formula & symmetry & system & functional & remark & result \\
\hline
isolated neutral He–Tc atom pair & - & lowest electronic state found, relative to the separate atoms & scalar-relativistic ωB97M-V & not checked against measurements & two-body interaction energy at 1.3 Å separation 4.356 eV; two-body interaction energy at 1.4 Å separation 2.939 eV; two-body interaction energy at 1.5 Å separation 2.134 eV; two-body interaction energy at 1.6 Å separation 1.705 eV; two-body interaction energy at 1.8 Å separation 1.103 eV; two-body interaction energy at 2 Å separation 0.692 eV \\
polar orthorhombic HfO$_{2}$ (space group Pca2_1) with 6.25% of the cations replaced by La and 6.25% by Ta & - & stress-free, one quasi-random Hf28La2Ta2O64 cell, lowest unconstrained path found for polarization reversal in 32 formula units & HSE06 on r2SCAN+rVV10 geometries & the saddle is unconfirmed & computed energy gap (at the transition state) 5.3 eV \\
gas-phase reaction WCl5(NH3) → WCl5 + NH3 & - & - & ωB97M(2)//PBE0-D3(BJ) & this method missed its lab check; spin-orbit coupling is treated only roughly & bond-breaking enthalpy at 298 K 117.0 kJ mol⁻¹ \\
bare W(110) & - & reaction RuCpEt(CO)2 → Ru(C5H5)Et(CO)* + CO* (RuCpEt(CO)2 = dicarbonyl(cyclopentadienyl)(ethyl)ruthenium), 1.13 nm² cell, gas at 10 Pa & transition-state theory on r2SCAN+rVV10 & this method missed its lab check on sticking probabilities; a higher saddle may lie on the way; an unconfirmed saddle; with estimated vibrations & log10 of the prefactor of the reaction from the adsorbed state in s⁻¹ at 250 °C 14.1; lg(k/s⁻¹) for the reaction starting from the adsorbed state, 250 °C 11.9 \\
the gas-phase dissociation YH(vinyl)2 → YH(vinyl) + C2H3 & - & - & ωB97M-V//ωB97X-D3(BJ) & not checked against measurements & ΔE$_{diss}$(0 K) 3.63 eV \\
β-Si3N4 & P63/m & B on Si's site next to a vacancy of N, charge -1, spin 1/2, on the N site with 3 Si at a mean 1.73 Å, about Cs symmetry, nucleus: N with 3 Si at 1.73 to 1.74 Å, 4.3 Å from the atom with the most spin, mean of 2 alike & PBEsol on HSE06 geometries & this charge is never the stable one & isotropic hyperfine parameter A$_{iso}$ of ¹⁴N 5.04 MHz; dipolar hyperfine coupling T of ¹⁴N (A∥ = A$_{iso}$ + 2T) 0.18 MHz; C$_{Q}$(¹⁴N) -2.18 MHz; Voronoi atomic spin population ρ 0.007 electrons \\
isolated neutral Li–Sc atom pair & - & lowest electronic state found, relative to the separate atoms & scalar-relativistic r2SCAN & not checked against measurements & two-body interaction energy at 1.3 Å separation 5.958 eV; two-body interaction energy at 1.4 Å separation 4.071 eV; two-body interaction energy at 1.5 Å separation 2.834 eV; two-body interaction energy at 1.6 Å separation 1.976 eV; two-body interaction energy at 1.8 Å separation 0.835 eV; two-body interaction energy at 2 Å separation 0.117 eV \\
gaseous CF3SH & - & name: trifluoromethanethiol & binary-encounter-Bethe (BEB) theory on Hartree-Fock orbitals with an ωB97M-V threshold & not checked against measurements & electron-impact ionisation rate coefficient for Maxwellian electrons at kT = 2 eV 8.5e-17 m³/s; electron-impact ionisation rate coefficient for Maxwellian electrons at kT = 3 eV 8e-16 m³/s; electron-impact ionisation rate coefficient for Maxwellian electrons at kT = 5 eV 6e-15 m³/s; electron-impact ionisation rate coefficient for Maxwellian electrons at kT = 10 eV 3.8e-14 m³/s \\
amorphous 3:1:2 indium-gallium-zinc oxide & - & Zn atom (bonded to 3 O; to 4 O without the defect; 1.84 Å from the defect) at an O vacancy (charge 0; the missing O was bonded to 1 In, 1 Ga and 2 Zn; nearest metals In at 1.4 Å, Zn at 1.8 Å, Zn at 2.6 Å, Ga at 3.0 Å and Ga at 3.6 Å) & r2SCAN & such values missed their lab check; a learned potential made the glass & zinc-67 quadrupolar coupling C_Q 9.6 MHz; asymmetry η$_{Q}$ of the quadrupole coupling tensor 0.79 \\
cubic Pd & Fm$\bar{3}$m & 1/2[1$\bar{1}$0](111) slip & RPBE on r2SCAN geometries & not checked against measurements & unstable stacking-fault energy, also relaxed sideways 195 mJ/m² \\
Si at the symmetric Σ9 (221)[1$\bar{1}$0] tilt GB in Rh (fcc) & - & substituting for Rh, 2.31 solute atoms per nm² & LAK + Landauer transport & the same calculation in r2SCAN missed its lab check on pure metals' clean boundaries; may not be converged & Δγ$_{GB}$ (specific resistance change from the clean GB) 0.072 fΩ m²; AR 0.469 fΩ m²; average probability of electron reflection 51.6 %; ballistic Landauer conductance per unit area 1.101 ×10¹⁵ S/m² \\
orthorhombic HfSi$_{2}$ & Cmcm & Hf$_{Si}$, the 4c Si site whose nearest neighbor is Si at 2.58 Å & LAK + defect scattering theory & not checked against measurements & Δρ$_{0}$,avg/c in the dilute limit 89.0 μΩ cm per at.% \\
Ir(cyclo[CH2CH2CHCHCH2CHCHCH])(EtCp) adsorbed on Al/Ir-terminated IrAl(110) & - & - & rev-vdW-DF2 & - & net Bader charge of the adsorbate -1.31 e; ΔΦ upon adsorption (1 adsorbate per 1.79 nm²) -0.96 eV; maximum harmonic vibrational wavenumber of the adsorbate 3120 cm⁻¹ \\
heavily In-doped Si$_{3}$Ge (P-4m2) with 0.694% substitution on the Si sublattice (2.5×10²⁰ cm⁻³) & - & ordered alloy, periodic array of neutral dopants, site beside 2 Si and 2 Ge, at the undoped r2SCAN lattice, site symmetry mm2, no spin-orbit coupling & TASK on r2SCAN geometries & not checked against measurements; another form is close in energy, and other methods may prefer it & shift caused by doping in the lowest of the levels split from the top of the valence band -0.232 eV; spectral weight of the lowest VBM-derived level 10 %; doping shift ΔE$_{v}$ of the second-lowest-energy component of the split VB edge 0.103 eV; share of the valence-band-edge spectral weight in the second-lowest split level 81 % \\
surface reaction SiH_ad → H_ad + Si_ad on Mo(110) in the presence of 6.2 preadsorbed Br per nm² & - & 1.12 nm² cell & rev-vdW-DF2 & not checked against measurements & energy of reaction with all species adsorbed separately -0.11 eV \\
AlCl3 adsorbed on bare Au(111) & - & coverage 0.86 per nm², intact & rev-vdW-DF2 & the real surface's reconstruction is left out & length of the shortest adsorbate-to-surface Al-Au bond 2.52 angstrom \\
Ta3Be2 & P4/mbm & - & PBEsol + Boltzmann transport & the same calculation in r2SCAN missed its lab check; the phonons aren't converged; the mean free path is too short for Boltzmann transport to be reliable & a-axis phonon-limited resistivity at 373 K 52.1 μΩ cm; electron-phonon resistivity at 373 K along [001] 29.6 μΩ cm; direction-averaged phonon-limited resistivity at 373 K 41.5 μΩ cm \\
CH$_{3}$CCH on the mixed aluminum/rhodium-terminated RhAl (110) surface & - & - & detailed balance with unit sticking on optB88-vdW//rev-vdW-DF2 & the same calculation in rev-vdW-DF2 missed its lab check on binding energies & log10(k$_{des}$/s⁻¹) at 200 °C -5.4; log10(k$_{des}$/s⁻¹) at 300 °C -1.4; log10(k$_{des}$/s⁻¹) at 400 °C 1.3 \\
3R-MoS2 & R3m & Fe on Mo's site & HSE06 & less sure for a partly filled d or f shell; this method missed its lab check & (−/0) level relative to the valence band maximum 0.43 eV; (−/0) level's depth below the conduction band minimum 0.91 eV \\
wurtzite GaN & P63mc & Sn on Ga's site next to a vacancy of Ga, net spin 2 μB at charge 0 and 1 μB at charge -1 & HSE06 & such values missed their lab check & lattice relaxation energy in charge state 0, starting from the relaxed structure of charge state -1 0.58 eV; Huang–Rhys factor S for relaxation in charge state 0 from the geometry of charge state -1 14; effective phonon energy at charge 0, 0/-1 configuration coordinate 36 meV; lattice relaxation energy in charge state -1, starting from the relaxed structure of charge state 0 0.59 eV; Huang–Rhys factor S for relaxation in charge state -1 from the geometry of charge state 0 13; effective phonon energy at charge -1, 0/-1 configuration coordinate 38 meV \\
amorphous 1:1:2 indium-gallium-zinc oxide & - & O atom (bonded to 2 In, 1 Ga and 1 Zn at 1.90 to 2.25 Å), defect-free, quenched sample 1 & r2SCAN & such values missed their lab check; a learned potential made the glass & ¹⁷O quadrupolar coupling constant C_Q 4.07 MHz; asymmetry η$_{Q}$ of the quadrupole coupling tensor 0.17 \\
aqueous [Ce(H3SiO4)(H2O)7]³⁺ & - & square antiprismatic, singlet, ligand bound by 1 O, protonated at O ×3; ligand, in any protonation state: silicate & B3LYP-D4/C-PCM with no outer waters & - & O–H bond length of the H with the most positive partial charge 0.972 angstrom; ZPE 570.4 kJ mol⁻¹; co-ordination number of the cerium centre 8 \\
4H-SiC & P63mc & Hg on Si's site, in its lowest form at each charge & DD-r2SCAN & not checked against measurements & (−/0) level relative to the valence band maximum 1.33 eV; shift per unit pressure of the (0/-1) defect level measured from the valence band edge, E$_{T}$ − E$_{V}$ 4 meV/GPa; ∂(E$_{CBM}$ − ε(0/-1))/∂P -1 meV/GPa \\
one aluminum atom replacing a host atom 1.7 Å beneath the (100) face of ferromagnetic nickel & - & - & BEEF-vdW on rescaled rev-vdW-DF2 geometries & the same calculation in rev-vdW-DF2 missed its lab check on pure metals & E$_{sub}$ (Al from Al(s), Ni to FM Ni(s)) -1.55 eV; energy change on moving the impurity to this site from an equivalent site 5.2 Å below the surface 0.01 eV \\